DFT results

According to hybrid DFT (HSE06), the (110) surface of ScPd2Ga (Fm-3m) (15.6 Å film) has a DOS within ~0.2 eV of EF of 0.421 states/eV per atom. According to DFT-PBEsol, the (10-10) face of NdPtIn (P-62m) (film thickness 6.5 Å) has a DOS within ~0.2 eV of EF of 2.114 states/eV per atom, a spin polarization around the Fermi energy of 76.59 % and a largest local magnetic moment (spin contribution) of 3.428 Bohr magnetons. According to DFT (r2SCAN), the (010) face of TiMo3 (P21/m) (film thickness 4.4 Å) has a DOS within ~0.2 eV of EF of 1.415 states/eV per atom. At the SG4 level, the (110) face of ZrPtIn (F-43m) (film thickness 4.5 Å) shows a DOS within ~0.2 eV of EF of 1.224 states/eV per atom.